Simulation summary

Compound & Case & Theory & Remark & Result \\
\hline
a-HfO$_2$ (6.7 OH/nm²) & reaction O-H* + HfCl4 → O-HfCl3* + HCl at a full inhibitor layer of acetic acid (bound by AcOH + OH* → C2H3O2* + H2O; 6.7 per nm²), less one molecule per cell,, 1.19 nm² supercell, gas pressure 10 Pa & transition-state theory on rev-vdW-DF2//r²SCAN+rVV10 & not checked against measurements; from a constrained structure, not a true saddle; one patch of a glass that a learned potential made; with estimated vibrations & log10 of the net rate per site in s⁻¹, ignoring competing reactions (150 °C) -7.2; log10 of the net rate per site in s⁻¹, ignoring competing reactions (250 °C) -4.3; log10 of the net rate per site in s⁻¹, ignoring competing reactions (350 °C) -3.7 \\
bare TiN(100) & reaction [C4H9S]* + RuO4 → [C4H9S]ORuO3* at a full inhibitor layer of butanethiol (bound by BuSH → C4H9S* + ½ H2; 5.6 per nm²), 1.78 nm² cell, gas at 10 Pa & transition-state theory on r²SCAN+rVV10 & not checked against measurements; from a constrained structure, not a true saddle; other bonds change too; the reference layer relaxed to a lower form; the top may be a constrained point on the way into the layer; with estimated vibrations & log10 of the net rate per site in s⁻¹, ignoring competing reactions (150 °C) -7.3; log10 of the net rate per site in s⁻¹, ignoring competing reactions (250 °C) -5.8; log10 of the net rate per site in s⁻¹, ignoring competing reactions (350 °C) -4.7 \\
SiOCH, modeled as methylated amorphous SiO$_2$ with 2.8 Si-CH$_3$ and 1.4 OH per nm² & reaction O-[C3H9Si]* + Ir(acac)3 → O-Ir(acac)2* + [C3H9Si]acac (Ir(acac)3 = tris(acetylacetonato)iridium) at a full inhibitor layer of (dimethylamino)trimethylsilane (bound by SiMe3(NMe2) + H* → SiC3H9* + C2H7N; 0.7 per nm²), 1.45 nm² supercell, gas pressure 10 Pa & transition-state theory on rev-vdW-DF2//r²SCAN+rVV10 & not checked against measurements; crowded by its periodic images; from a constrained structure, not a true saddle; one patch of a glass that a learned potential made; the final products' energy is unknown; the slab may have a lower form; with estimated vibrations & log10 of the net rate per site in s⁻¹, ignoring competing reactions (150 °C) -45.7; log10 of the net rate per site in s⁻¹, ignoring competing reactions (250 °C) -37.9; log10 of the net rate per site in s⁻¹, ignoring competing reactions (350 °C) -32.5 \\
clean (111) surface of copper & reaction CHO2* + H2 → HCOOH + H* at a full inhibitor layer of HCOOH (bound by HCOOH → CHO2* + ½ H2; 6.7 per nm²), 1.48 nm² supercell, gas pressure 10 Pa & transition-state theory on rev-vdW-DF2//r²SCAN+rVV10 & r2SCAN+rVV10 missed its lab check on layers' densities and losses & log10 of the net rate per site in s⁻¹, ignoring competing reactions (150 °C) -2.5; log10 of the net rate per site in s⁻¹, ignoring competing reactions (250 °C) -1.4; log10 of the net rate per site in s⁻¹, ignoring competing reactions (350 °C) -0.7; log10 of the net rate per site in s⁻¹, ignoring competing reactions (450 °C) -0.2 \\
clean (0001) surface of ruthenium & reaction Hf(NMe2)4 → Hf(NMe2)3* + NMe2* (Hf(NMe2)4 = tetrakis(dimethylamido)hafnium) at a full inhibitor layer of benzaldehyde (bound by benzaldehyde → C7H5O* + ½ H2; 2.5 per nm²), 1.57 nm² supercell, gas pressure 10 Pa & transition-state theory on optB88-vdW//r²SCAN+rVV10 & not checked against measurements; an unconfirmed saddle; the inhibitors move aside, over an unknown barrier; the product can fall back, so it assumes a further step that takes 1 s; with estimated vibrations & log10 of the net rate per site in s⁻¹, ignoring competing reactions (150 °C) -19.0; log10 of the net rate per site in s⁻¹, ignoring competing reactions (250 °C) -19.1; log10 of the net rate per site in s⁻¹, ignoring competing reactions (350 °C) -19.2 \\
a-TiO$_2$ (4.1 OH/nm²) & reaction O-H* + Ru(tmm)(CO)3 → O-Ru(CO)3(tmm·H)* (Ru(tmm)(CO)3 = tricarbonyl(trimethylenemethane)ruthenium) at a full inhibitor layer of aniline (bound by aniline + OH* → C6H6N* + H2O; 2.7 per nm²), 1.46 nm² supercell, gas pressure 10 Pa & transition-state theory on optB88-vdW//r²SCAN+rVV10 & not checked against measurements; an unconfirmed saddle; one patch of a glass that a learned potential made; other bonds change too; with estimated vibrations & log10 of the net rate per site in s⁻¹, ignoring competing reactions (150 °C) -5.9; log10 of the net rate per site in s⁻¹, ignoring competing reactions (250 °C) -5.0; log10 of the net rate per site in s⁻¹, ignoring competing reactions (350 °C) -4.4 \\
amorphous Si$_3$N$_4$ surface with 4.3 NH$_2$ nm⁻² and 4.3 NH nm⁻² & reaction RuO4 → RuO4* (in which the surface's Si-N bond parts) at a full inhibitor layer of butanoic acid (bound by nPrCOOH + NH2* → C4H7O2* + NH3; 4.3 per nm²), 1.16 nm² supercell, gas pressure 10 Pa & transition-state theory on HSE06-D3(BJ)//r²SCAN+rVV10 & not checked against measurements; from a constrained structure, not a true saddle; its edge-sharing tetrahedra may be unusually reactive; its electronic state is in doubt; one patch of a glass that a learned potential made; the final products' energy is unknown; the slab has a lower form; with estimated vibrations & log10 of the net rate per site in s⁻¹, ignoring competing reactions (150 °C) -52.3; log10 of the net rate per site in s⁻¹, ignoring competing reactions (250 °C) -42.1; log10 of the net rate per site in s⁻¹, ignoring competing reactions (350 °C) -35.2 \\
OH-terminated disordered RuO$_2$ layer on Ru(0001) at 3.8 OH/nm², modelling native ruthenium oxide & reaction O-H* + Ru(tmm)(CO)3 → O-Ru(CO)3(tmm·H)* (Ru(tmm)(CO)3 = tricarbonyl(trimethylenemethane)ruthenium) at a full inhibitor layer of aniline (bound by aniline + OH* → C6H6N* + H2O; 3.8 per nm²), less one molecule per cell,, 1.57 nm² supercell, gas pressure 10 Pa & transition-state theory on rev-vdW-DF2//r²SCAN+rVV10 & not checked against measurements; its electronic state is in doubt; one patch of a glass that a learned potential made; other bonds change too; the product can fall back, so it assumes a further step that takes 1 s; with estimated vibrations & log10 of the net rate per site in s⁻¹, ignoring competing reactions (150 °C) -13.8; log10 of the net rate per site in s⁻¹, ignoring competing reactions (250 °C) -13.8; log10 of the net rate per site in s⁻¹, ignoring competing reactions (350 °C) -13.9 \\
H-passivated Si(100)-2×1 with each dimer atom bonded to one H & reaction Si-H* + Ru(EtCp)2 → Si-Ru(EtCp)* + EtCpH (Ru(EtCp)2 = bis(ethylcyclopentadienyl)ruthenium) at a full inhibitor layer of butylphosphonic acid (bound by BuPO3H2 + H* → PC4H10O3* + H2; 5.1 per nm²), less one molecule per cell,, 1.18 nm² supercell, gas pressure 10 Pa & transition-state theory on optB88-vdW//r²SCAN+rVV10 & not checked against measurements; a structure isn't fully relaxed; a surface atom is drawn up, over an unknown barrier; from a constrained structure, not a true saddle; its electronic state is in doubt; other bonds change too; the final products' energy is unknown; with estimated vibrations & log10 of the net rate per site in s⁻¹, ignoring competing reactions (150 °C) -68.8; log10 of the net rate per site in s⁻¹, ignoring competing reactions (250 °C) -56.3; log10 of the net rate per site in s⁻¹, ignoring competing reactions (350 °C) -47.8 \\
clean (110) surface of molybdenum & reaction TiCl4 → TiCl2* + Cl* + Cl* (in which further bonds part too), 1.12 nm² supercell, gas pressure 10 Pa & transition-state theory on rev-vdW-DF2//r²SCAN+rVV10 & this method missed its lab check on sticking probabilities; a higher saddle may lie on the way; an unconfirmed saddle; other bonds change too; the adsorbed molecule has a nearly broken bond; the product can fall back, so it assumes a further step that takes 1 s; the saddle may be that of another motion; with estimated vibrations & log10 of the net rate per site in s⁻¹, ignoring competing reactions (150 °C) 1.0; log10 of the net rate per site in s⁻¹, ignoring competing reactions (250 °C) 0.7; log10 of the net rate per site in s⁻¹, ignoring competing reactions (350 °C) 0.4; log10 of the net rate per site in s⁻¹, ignoring competing reactions (450 °C) 0.3 \\
bare W(110) & reaction triazole → C2H3N3* (with its ring open; triazole = 1,2,4-triazole), 1.13 nm² cell, gas at 10 Pa & transition-state theory on r²SCAN+rVV10 & this method missed its lab check on sticking probabilities; with estimated vibrations & log10 of the net rate per site in s⁻¹, ignoring competing reactions (150 °C) 4.5; log10 of the net rate per site in s⁻¹, ignoring competing reactions (250 °C) 4.4; log10 of the net rate per site in s⁻¹, ignoring competing reactions (350 °C) 4.4; log10 of the net rate per site in s⁻¹, ignoring competing reactions (450 °C) 4.4 \\
amorphous Si$_2$N$_2$O slab bearing NH$_2$ (1.7 nm⁻²), OH (3.4 nm⁻²) and NH (3.4 nm⁻²) & reaction Hf(NMe2)4 → HfC8H24N4(H)* (in which the surface's O-H bond parts, with what it took from the surface in brackets; Hf(NMe2)4 = tetrakis(dimethylamido)hafnium), 1.18 nm² supercell, gas pressure 10 Pa & transition-state theory on r²SCAN+rVV10 & this method missed its lab check on sticking probabilities; crowded by its periodic images; from a constrained structure, not a true saddle; its edge-sharing tetrahedra may be unusually reactive; one patch of a glass that a learned potential made; the adsorbed molecule has a nearly broken bond; the product can fall back, so it assumes a further step that takes 1 s; the slab has a lower form; with estimated vibrations & log10 of the net rate per site in s⁻¹, ignoring competing reactions (150 °C) -2.9; log10 of the net rate per site in s⁻¹, ignoring competing reactions (250 °C) -6.5; log10 of the net rate per site in s⁻¹, ignoring competing reactions (350 °C) -8.9; log10 of the net rate per site in s⁻¹, ignoring competing reactions (450 °C) -10.6 \\
amorphous MoO3 with 4.1 OH per nm² (a model of molybdenum's native oxide) & reaction O-[C3H9Si]* + Hf(NMe2)4 → O-Hf(NMe2)3* + [C3H9Si]NMe2 (Hf(NMe2)4 = tetrakis(dimethylamido)hafnium) at a full inhibitor layer of (dimethylamino)trimethylsilane (bound by SiMe3(NMe2) + H* → SiC3H9* + C2H7N; 2.7 per nm²), 1.46 nm² cell, gas at 10 Pa & transition-state theory on optB88-vdW//r²SCAN+rVV10 & not checked against measurements; a structure isn't fully relaxed; from a constrained structure, not a true saddle; its electronic state is in doubt; one patch of a glass that a learned potential made; with estimated vibrations & log10 of the net rate per site in s⁻¹, ignoring competing reactions (150 °C) -19.2; log10 of the net rate per site in s⁻¹, ignoring competing reactions (250 °C) -16.2; log10 of the net rate per site in s⁻¹, ignoring competing reactions (350 °C) -14.1 \\
amorphous Al2O3 with 7.2 OH per nm² & reaction MoO2Br2 → MoO2Br* + Br*, 1.11 nm² cell, gas at 10 Pa & transition-state theory on rev-vdW-DF2//r²SCAN+rVV10 & this method missed its lab check on sticking probabilities; includes a surface proton's move; one patch of a glass that a learned potential made; other bonds change too; the product can fall back, so it assumes a further step that takes 1 s; the slab has a lower form; with estimated vibrations & log10 of the net rate per site in s⁻¹, ignoring competing reactions (150 °C) -1.2; log10 of the net rate per site in s⁻¹, ignoring competing reactions (250 °C) -2.6; log10 of the net rate per site in s⁻¹, ignoring competing reactions (350 °C) -4.5; log10 of the net rate per site in s⁻¹, ignoring competing reactions (450 °C) -5.8 \\
amorphous InGaZnO4 with 6.9 OH per nm² & reaction OH* + BuSH → SBu* + H2O (BuSH = butanethiol), 1.16 nm² cell, gas at 10 Pa & transition-state theory on HSE06-D3(BJ)//r²SCAN+rVV10 & r2SCAN+rVV10 missed its lab check on sticking probabilities; one patch of a glass that a learned potential made; the slab has a lower form & log10 of the net rate per site in s⁻¹, ignoring competing reactions (150 °C) 4.4; log10 of the net rate per site in s⁻¹, ignoring competing reactions (250 °C) 4.3; log10 of the net rate per site in s⁻¹, ignoring competing reactions (350 °C) 3.8; log10 of the net rate per site in s⁻¹, ignoring competing reactions (450 °C) 3.3 \\
AlN(0001), with NH2 on three in four of the top Al atoms and NH3 on the rest & reaction Ru(chd)(CO)3 → Ru(chd)(CO)2* + CO (Ru(chd)(CO)3 = tricarbonyl(1,3-cyclohexadiene)ruthenium), 1.00 nm² cell, gas at 10 Pa & transition-state theory on ωB97M-V//r²SCAN+rVV10 & r2SCAN+rVV10 missed its lab check on sticking probabilities; the polar slab has an unscreened field & log10 of the net rate per site in s⁻¹, ignoring competing reactions (150 °C) -17.0; log10 of the net rate per site in s⁻¹, ignoring competing reactions (250 °C) -13.8; log10 of the net rate per site in s⁻¹, ignoring competing reactions (350 °C) -11.6; log10 of the net rate per site in s⁻¹, ignoring competing reactions (450 °C) -10.0 \\